Simulation summary

| Crystal | Symmetry | Functional | Remark | Mixing enthalpy with respect to P2/m Bi2Te2Se and P2/m Bi2S2Se [meV/atom] |
|---|---|---|---|---|
| Bi4TeS3Se2 | P2/m, monoclinic | r2SCAN+D4 | doubtful: it includes the strain energy of another functional's geometry | 45.29 |